Computed values

* TbOsGa<sub>3</sub> (space group Pm-3m), (110) facet, outermost layer 2 Ga, subsurface Tb<sub>2</sub>Os<sub>2</sub>: r2SCAN WF 4.3 eV
* Hf<sub>3</sub>ZrO<sub>8</sub> (space group P-1), Hf-site Al, site 2i at 0.22 0.21 0.98, in the growth that favours it most: r²SCAN with HSE06 band edges energy of formation for net charge +1 with the electron chemical potential at the VBM 2.18 eV, energy of formation for net charge 0 with the electron chemical potential at the VBM 2.81 eV, energy of formation for net charge -1 with the electron chemical potential at the VBM 3.92 eV